{"compound": "InGa3Sb4", "space_group": "Pmm2", "method": "MACE-MPA-0 (machine-learned potential)", "θD^el [K]": 219.3}
{"compound": "GaAl2Mn6MgAs3", "space_group": "P-6m2", "method": "PET-OMat-S (machine-learned potential)", "θD^el [K]": 455.6}